Simulation summary

At the DFT-PBEsol level, MgBa3Ge2 [Ibam] shows an enthalpy of formation of -0.49 eV atom⁻¹.